Simulation summary

[rev-vdW-DF2] OH-terminated amorphous SiO2 (4.1 OH nm⁻²), band of the O-H stretch of hydrogen-bonded OH bonded to Si (the highest in wavenumber of 3 such; one mode per cell) at the reacting site after the step O-H* + SiMe3(NC4H8) → O-SiMe2(NC4H8)* + CH4, simulation cell of 1.5 nm² (remark: not checked against measurements; one small patch, and a learned potential made the glass; the product may have lower forms): surface-normal component of the infrared intensity per cell = 11 km/mol
[PBEsol (partly with r²SCAN force constants) + T-matrix and Boltzmann transport] β-gallium(III) oxide, Cd at the Ga position, octahedral Ga position, defect charge -1, N_defect = 1 x 10^20 cm^-3, carrier scattering of phonons omitted (remark: the same calculation in r2SCAN missed its lab check on dopants that give free carriers; the defect's scattering is probably a little low): defect contribution to the mean phonon scattering rate at 1.5 THz = 2.7 ns⁻¹, defect contribution to the mean phonon scattering rate at 2 THz = 29 ns⁻¹, defect contribution to the mean phonon scattering rate at 3 THz = 63 ns⁻¹, defect contribution to the mean phonon scattering rate at 4 THz = 67 ns⁻¹, defect contribution to the mean phonon scattering rate at 6 THz = 59 ns⁻¹
[HISS] triply Si-backbonded Si dangling-bond defect with additional H close to where HfSiO4 meets the (001) face of silicon, at a depth of 0.6 Å in Si, measured from interface 2 between its lower (001) face and HfSiO4 (remark: one site in one model; a lower structure may be missing; the same calculation in HSE06 missed its lab check): E(products) − E(reactants) for passivation by atom exchange with molecular H2, with ε_F at silicon midgap = -1.25 eV
[r²SCAN+rVV10] non-crystalline Sc2O3, one Kr atom, at one cell's bottleneck, in a ring of 5 Sc and 5 O atoms, centred 1.16 Å from the nearest atom of the undisturbed glass, closest contact Kr to O 2.52 Å, at the transition state (remark: a learned potential made the glass; bonds of the glass change; a lower path may be missing): q_Bader(Kr) = -0.02 e, largest shift in position of a host atom = 1.59 Å, glass strain energy = 3.17 eV, residual strain energy E_strain after removing the gas = 0.08 eV
[r²SCAN on r²SCAN+rVV10 geometries] bare non-crystalline Al2O3, surface Al atom (bonded to 3 O, and to Ru of the adsorbate; 0.5 Å below the adsorbate-free surface's top heavy atom) beside intact adsorbed RuCp2, θ = 0.90 nm⁻² (remark: one small patch, and a learned potential made the glass; a bond of the surface opens): ground-state q_Bader(Al) = 2.40 e, Bader charge of Al with the core hole (hole charge included) = 2.40 e
[PBEsol on rescaled r²SCAN geometries] Ta5N6 (space group P63/mcm), O bound to the N vacancy, O neighboring 5 Ta and 1 N, vacancy creation included, reference states: O2(g) for added O, elemental nitrogen for removed N (remark: not checked against measurements; the real crystal is probably full of vacancies, unlike this ideal one): solution energy without ZPE correction = -1.00 eV, heat of solution with the ZPE correction calculated in r2SCAN = -0.97 eV
[optB88-vdW//rev-vdW-DF2] reaction TiCpCl3* → TiCpCl2* + Cl* on Al-terminated Al3Ti(110) precovered with 17.1 H per nm², A = 1.4 nm² (remark: the same calculation in rev-vdW-DF2 missed its lab check on clean surfaces' barriers; the layer rearranges into a higher form than its reference, and a lower one may exist; the search may have missed a lower arrangement of the layer): activation barrier relative to the adsorbed reactant = 0.23 eV
[r²SCAN] amorphous InZnO_x (In/Zn = 1/5), Zn atom (bonded to 3 O; to 4 O without the defect; 1.75 Å from the defect) at an O vacancy (charge 0; the missing O was bonded to 1 In and 3 Zn; nearest metals Zn at 1.7 Å, In at 1.8 Å, Zn at 2.1 Å, Zn at 2.2 Å and Zn at 3.2 Å) (remark: not checked against measurements; a learned potential made the glass; includes a lasting rearrangement of the glass; with the core hole its sign may differ): initial-state Zn 1s core-level shift (CLS) from the mean Zn binding energy in the defect-free film = 1.11 eV, Zn 1s BE shift (initial state only, same atom, defective minus pristine) = 0.99 eV
[LAK with a full core hole on r²SCAN geometries] amorphous In-Ga-Zn oxide (In:Ga:Zn = 1:4:1), O atom (neighbours Ga at 1.81 Å (which has 4 O), Ga at 1.89 Å (6 O), Zn at 2.05 Å (5 O)), defect-free, quenched sample 8, 1 eV broadening, energy scale calibrated to ZnO's measured peak (remark: such values missed their lab check; a learned potential made the glass): O K-edge absorption onset at a cross section of 0.25 Mb = 532.47 eV, O K-edge XAS centroid (528–548 eV) = 539.05 eV, O K-edge XAS peak position (1st of 3 peaks) = 534.9 eV, energy of the 2nd of 3 peaks in the O K-edge XANES = 540.9 eV, oxygen K-edge NEXAFS peak position (3rd peak out of 3) = 544.1 eV
[HSE] N vacancy plus F close to the interface between Al2O3 and the (0001) face of Al0.25Ga0.75N, distance from interface 1 1.5 Å, within Al0.25Ga0.75N, (0001) Ga-face in contact with Al2O3 (remark: one site in one model; the defect moves or rebonds away from this site; not checked against measurements): binding energy with respect to atomic F (positive = exothermic binding), q = +2 → +2 = 4.54 eV, binding energy with respect to atomic F (positive = exothermic binding), q = +1 → +1 = 3.28 eV, binding energy with respect to free atomic fluorine for a mid-gap Fermi level in Al0.25Ga0.75N (positive means favourable) = 4.25 eV, energy released on binding a free F atom with the Fermi level at the bottom of the Al0.25Ga0.75N conduction band = 4.84 eV
[rev-vdW-DF2] the reaction SiH(CH3)2* → SiHCH3* + CH3* on Pt(111) (remark: this method missed its lab check; an earlier saddle may be higher; a reactant or product has no intact minimum; further bonds break past the saddle): activation barrier relative to the adsorbed reactant = 0.04 eV
[rev-vdW-DF2] elementary reaction WOCl4* → WCl4* + O* on Si-terminated WSi2(112) (tetragonal phase) at a preadsorbed Si coverage of 14.5 nm⁻², A = 1.24 nm² (remark: this method missed its lab check on clean surfaces' barriers; the surface itself rearranges; the layer rearranges into a lower form than its reference; the barrier may be too high, as the path starts above the reactants' lowest state; the saddle has no imaginary mode on a rigid slab; the search may have missed a lower arrangement of the layer; further bonds break past the saddle): activation barrier relative to the adsorbed reactant = 0.56 eV
[optB86b-vdW on r²SCAN geometries] IrO2 (space group P42/mnm), dissolved Mo, rich limits set by the pure elements or spontaneous vacancies, ignoring other compounds (remark: not checked against measurements): Ir-rich equilibrium activation enthalpy of interstitial diffusion, with its most stable site as the zero of energy = 6.03 eV, O-rich equilibrium activation enthalpy of interstitial diffusion, with its most stable site as the zero of energy = 8.86 eV
[RPBE on r²SCAN geometries] vanadium aluminum carbide (space group P63/mmc), Sb in an interstitial position (remark: not checked against measurements; it pushes an atom of Al off its site): solution energy of Sb relative to bulk Sb = 4.21 eV
[rev-vdW-DF2] clean hexagonal La2O3(0001), ordered monolayer of the amine C12H27N (R-NH2 → RNH2*, R = dodecyl), surface density 3.74 molecules per nm², 2 in each cell (remark: not checked against measurements): ΔE_rxn per molecule (vs uncoated surface + gas, negative if favourable) = -1.64 eV, grafting energy per unit area from the vapour onto the ungrafted surface (negative = favourable) = -6.1 eV/nm²
[PBEsol on HSE06 geometries] IGZO (space group P2/m), Li-Al pair (Li_Zn–Al_Zn), row-ordered Ga/Zn, q = +1, S = 1/2, approximately C1 symmetry: net unpaired spin on all aluminum atoms combined = 0.00 electrons, net unpaired spin on all gallium atoms combined = -0.01 electrons, net unpaired spin on all indium atoms combined = 0.00 electrons, net unpaired spin on all lithium atoms combined = 0.00 electrons, net unpaired spin on all oxygen atoms combined = 0.97 electrons, net unpaired spin on all zinc atoms combined = 0.05 electrons